Calculated properties

We ran PBE0-D3(BJ)//ωB97X-D3(BJ) on the gas-phase dissociative ionization e⁻ + Cu(acac)(PMe3) → Cu(acac)⁺ + PMe3 + 2 e⁻ (acac: acetylacetonato) (remark: not checked against measurements; the double hybrid and the other functionals disagree) and found that its thermochemical threshold at 0 K is 9.35 eV.
When O interstitial close to the Ge(001)/GeO<sub>2</sub> interface (distance 0.6 Å into a-GeO<sub>2</sub> from interface 1, bonding: 2 Ge (charge 0), 2 Ge (charge -2), E<sub>F</sub> = VBM of Ge, referenced to O<sub>2</sub> molecules) is calculated with HISS (remark: one site in one model; not checked against measurements), the formation energy of the -2 charge state is 0.22 eV.
We ran r2SCAN+rVV10 on ferroelectric orthorhombic (Pca2_1) Hf<sub>0.5</sub>Zr<sub>0.5</sub>O<sub>2</sub>(111) sandwiched between short-circuited Ir(111) electrodes (6 cation planes thick, ordered alloy, fcc Ir strained to fit the film, abrupt single-domain model, polarization counted from cubic fluorite, polarized from bottom to top, with one O vacancy just above cation plane 5 from the bottom (by its place in the cubic fluorite), on a site that is threefold in the bulk, one per 45 Å², neutral cell, planes counted from the interface that the polarization points away from) (remark: not checked against measurements; the vacancy moved to another sort of site, and these values are for that one) and found that its plane-resolved DOS at E = E<sub>F</sub> in cation plane no. 1 is 0.053 per eV per cation, its plane-resolved DOS at E = E<sub>F</sub> in cation plane no. 2 is 0.0032 per eV per cation, its plane-resolved DOS at E = E<sub>F</sub> in cation plane no. 3 is 0.00018 per eV per cation, its plane-resolved DOS at E = E<sub>F</sub> in cation plane no. 4 is 0.00024 per eV per cation, its plane-resolved DOS at E = E<sub>F</sub> in cation plane no. 5 is 0.0045 per eV per cation and its plane-resolved DOS at E = E<sub>F</sub> in cation plane no. 6 is 0.084 per eV per cation.
We ran DD-PBE0 on HSE06 geometries on a Sb dopant on a Sn site next to a Zn dopant on a Sn site (Sb<sub>Sn</sub>–Zn<sub>Sn</sub>) in rutile SnO<sub>2</sub> (charge 0, spin 1/2, about Cs symmetry, nucleus: Sn with 6 O at 1.99 to 2.16 Å, 2.16 Å from the atom with the most spin) (remark: the isotropic part lacks core polarization) and found that its isotropic component of the tin-119 hyperfine tensor is 116 MHz and its anisotropic ¹¹⁹Sn hyperfine coupling constant b (A∥ = a + 2b) is 6.22 MHz.
When a Ga atom (bonded to 4 O at 1.85 to 1.89 Å) in amorphous Ga-Zn oxide (Ga:Zn = 2:1) (defect-free, quenched sample 8) is calculated with LAK on r2SCAN geometries (remark: such values missed their lab check; a learned potential made the glass), the quadrupole interaction constant C_Q of the ⁷¹Ga nucleus is 13.8 MHz.
We ran DD-PBE0 on HSE06 geometries on a Hf dopant on an Al site next to a Si dopant on an Al site (Hf<sub>Al</sub>–Si<sub>Al</sub>) in θ-Al<sub>2</sub>O<sub>3</sub> (C2/m, monoclinic) (charge -1, spin 1/2, on the Al site with 4 O at a mean 1.77 Å and the Al site with 6 O at a mean 1.93 Å, about Cs symmetry, nucleus: Al with 6 O at 1.78 to 1.98 Å, 3.08 Å from the atom with the most spin, mean of 2 alike) and found that its ²⁷Al C<sub>Q</sub> is -5.87 MHz and its integrated spin magnetization in the atom's Voronoi volume is 0.008 electrons.
We ran r2SCAN+rVV10 on one H atom on free-standing graphene with a divacancy whose 4 rim atoms are replaced by N and O in turn (remark: not checked against measurements; roughly relaxed, and needn't be a minimum or a saddle) and found that its energy relative to the free atom held at the neck of the widest channel is -1.95 eV.
We ran r2SCAN-D4//ωB97X-D3(BJ) on the gas-phase dissociative electron attachment e⁻ + Pt(CO)2(PMe3) → Pt(CO)2⁻ + PMe3 (remark: not checked against measurements) and found that its thermochemical threshold at 0 K is 0.40 eV.
When S adsorbed on Pt(111) (S at its most stable site, 2.1 atoms/nm²) is calculated with rev-vdW-DF2, the S height above the topmost atoms of the clean surface is 1.57 Å, the d<sub>min</sub>(S–Pt) is 2.27 Å and the AIM atomic charge q_S is -0.02 e.
We ran PBEsol ΔSCF on HSE06 geometries on an O atom (bonded to 2 Si at 1.67 to 1.68 Å with an angle of 139°; 1.7 Å from the defect's centre; at the interface) at a Si dangling bond (backed by two Si and one O) (charge 0; spin moment 1 μB; 0.7 Å into the Si from the interface) in a stack of HfSiO<sub>4</sub>/Si(001) (remark: atoms' shifts narrowly missed their lab check; one small model of the interface; the mean of any spin-split line) and found that its ΔE<sub>B</sub>(O 1s) relative to the same atom in the defect-free system is -0.09 eV.
We ran DD-r2SCAN on interstitial F next to interstitial H (F<sub>i</sub>–H<sub>i</sub>) in α-GaN (μ<sub>tot</sub>(q = +1) = 1 μB, μ<sub>tot</sub>(q = 0) = 0 μB, q = 0 in a metastable atomic configuration) (remark: the same atoms are lower as another defect; such values missed their lab check) and found that its effective phonon energy at charge +1, +1/0 configuration coordinate is 38 meV, its relaxation energy in charge state 0, from the equilibrium geometry of charge state +1 is 2.16 eV, its dimensionless Huang–Rhys coupling constant S for the defect relaxing in charge state 0 from its charge +1 geometry is 43, its effective phonon energy at charge 0, +1/0 configuration coordinate is 49 meV and its emission FWHM at 0 K for electron capture in charge state +1 is 0.38 eV.
When Al(dmap)Cl2 adsorbed on Al/Cu-terminated η2-CuAl(001) (axes b < c < a) (dmap: 1-dimethylamino-2-propoxide) is calculated with rev-vdW-DF2, the shortest Al–Cu bond length between adsorbate and surface is 2.53 Å, the shortest adsorbate-surface Al-Al bond length is 2.86 Å, the shortest O–Al bond length between adsorbate and surface is 1.86 Å, the shortest Cl–Al bond length between adsorbate and surface is 2.38 Å, the max. C-C bond length (adsorbate) is 1.53 Å and the length of the Al–O bond in the adsorbed state is 1.88 Å.
When beryllium-doped ZnO, hexagonal BN-like polymorph with planarity enforced, 8.33% cation-site doping (epitaxially strained to the (0001) plane of the wurtzite phase at +1% biaxial strain, single Zn<sub>44</sub>Be<sub>4</sub>O<sub>48</sub> SQS) is calculated with HSE06 on r2SCAN+rVV10 geometries (remark: not checked against measurements), the relative energy with respect to the wurtzite film is 224.9 meV per formula unit.
When NO incorporated substitutionally on the selenium sublattice of a free-standing InSe monolayer is calculated with r2SCAN+rVV10 (remark: such values missed their lab check), the (+2/+1) level relative to the valence band maximum is -0.87 eV, the (+2/+1) level's depth below the conduction band minimum is 2.94 eV, the ε(+2/+1) vs. vacuum is -7.14 eV, the (+1/0) level relative to the valence band maximum is 0.55 eV, the (+1/0) level's depth below the conduction band minimum is 1.52 eV and the ε(+1/0) vs. vacuum is -5.72 eV.
When the aqueous cleavage of the Ga-P bond of Ga(OH)2(H2O)-PH2 (a cluster model of GaP) by HF (no further explicit waters, etchant at 1 mol/L, a path on which the metal first binds the new group) is calculated with ωB97M-V/SMD//B3LYP-D4 (remark: this method missed its lab check; in ωB97M-V/SMD it lies below a neighboring minimum, so is no barrier from that side; includes the metal's uptake of water; the metal may hold too few waters), the relative Gibbs energy of TS3 (Ga-P scission, 25 °C, separated reactants = 0) is -32.6 kJ mol⁻¹.
We ran rev-vdW-DF2 on adsorbed SiBrI<sub>3</sub> on ZrSi<sub>2</sub>(021) (axes c < a < b) with Si termination (remark: this method missed its lab check on binding energies; an adsorbed state has a lower form, perhaps behind a barrier; some starts fell apart, so it may be short-lived) and found that its harmonic Gibbs free energy of adsorption at 10 Pa and 200 °C is 0.31 eV, its harmonic Gibbs free energy of adsorption at 10 Pa and 300 °C is 0.57 eV and its harmonic Gibbs free energy of adsorption at 10 Pa and 400 °C is 0.82 eV.
When an In atom (bonded to 5 O; to 6 O without the defect; 2.55 Å from the defect) at an O vacancy holding two H (charge +2; as one H on metal and a hydroxyl; the missing O was bonded to 2 In and 1 Ga; nearest metals Ga at 1.8 Å, In at 2.1 Å, In at 2.5 Å, Ga at 2.9 Å and Zn at 3.1 Å) in amorphous multicomponent oxide with In, Ga and Zn cations in a mole ratio of 2:3:1 is calculated with r²SCAN (remark: not checked against measurements; a learned potential made the glass; without the cell's charged background, about 0.2 eV higher per unit of positive charge; with the core hole its sign may differ), the initial-state indium 1s core-electron binding energy minus its mean value in the film without defects is -0.04 eV and the initial-state In 1s core-level shift (CLS) from the same atom's binding energy in the pristine structure is 0.14 eV.
When the reaction Al(hfac)(CH3)* → Al(hfac)* + CH3* on Rh(100) (hfac: hexafluoroacetylacetonate) is calculated with harmonic transition-state theory on optB88-vdW//rev-vdW-DF2 (remark: the same calculation in rev-vdW-DF2 missed its lab check on barriers), the 200 °C forward rate constant, log10(k/s⁻¹) is 4.0, the 300 °C forward rate constant, log10(k/s⁻¹) is 5.3, the 400 °C forward rate constant, log10(k/s⁻¹) is 6.3 and the log10 of the reverse rate constant in s⁻¹ at 300 °C, per site at unit coverages is 10.7.
When H loss from HCN* to give CN* and H* on the Si-terminated (210) facet of HfSi (axis convention b < c < a) is calculated with r2SCAN+rVV10//rev-vdW-DF2 (remark: the same calculation in rev-vdW-DF2 missed its lab check), the activation energy from the adsorbed reactant is 0.94 eV and the transition-state energy referenced to the vapor-phase reactant is -1.00 eV.
We ran B3LYP-D4/C-PCM on the third saddle point along the reaction path for Si–O bond rupture by H<sub>3</sub>PO<sub>4</sub> in water-solvated Si(OSiH<sub>3</sub>)(OH)<sub>2</sub>-OSiH<sub>3</sub> (cluster model for SiO<sub>2</sub>) (2 further explicit waters, etchant at 1 mol/L, associative path; at this point: Si-O breaks) and found that its Si–O distance to the leaving group is 2.338 Å and its absolute value of the imaginary frequency is 82 cm^-1.
When CH2CCH adsorbed on Al/Rh-terminated RhAl(110) precovered with 5.9 Al(CH3) per nm² (1.01 nm² cell) is calculated with optB88-vdW//rev-vdW-DF2 (remark: the same calculation in rev-vdW-DF2 missed its lab check on clean surfaces; an adsorbed state may be short-lived), the ΔE<sub>f</sub> [CH<sub>4</sub>(g)/H<sub>2</sub>(g) reference] is 5.16 eV and the adsorption energy penalty vs. the clean surface (positive = weaker binding) is 1.79 eV.
We ran TASK on r2SCAN geometries on Si-doped AlAs (F-43m, 3.4×10²⁰ cm⁻³, 1.56% of Al sites substituted) (periodically repeated neutral dopants, lattice constants fixed at the undoped r2SCAN values, no SOC) (remark: not checked against measurements) and found that its zone-folding-corrected Fermi velocity ratio v<sub>F</sub>(doped)/v<sub>F</sub>(undoped band) is 0.93, its spectral weight retained by the unfolded band at E<sub>F</sub> is 88 %, its relative Si weight in the band's Fermi-surface states is 8.4 % and its Fermi-surface band character from the original atom on the dopant site, before substitution is 0.9 %.
We ran DD-PBE0 on r2SCAN geometries on La interstitial in a-GeO<sub>2</sub> (+1 charge state, average over supercells) (remark: not checked against measurements; a learned potential made the glass; a lower path may be missing) and found that its diffusion barrier for 10 Å of travel starting at the global-minimum site is 3.49 eV.
When a free-standing 6-cation-layer film of BCT-ZnO (P42/mnm) with (100) faces (indices based on a 5.5 × 5.5 × 3.3 Å unit cell, 2×1 supercell, coverage of 4 H<sub>2</sub>O per 36 Å² on each side) is calculated with one-shot HSE06 on r2SCAN+rVV10 orbitals and geometries (remark: the same calculation in r2SCAN+rVV10 missed its lab check), the surface formation energy (mean of both faces, relative to the crystal and free H2O at 0 K) is -0.78 J/m² and the total-energy change on adsorption per H<sub>2</sub>O added to the pristine slab (negative if stabilizing) is -0.807 eV.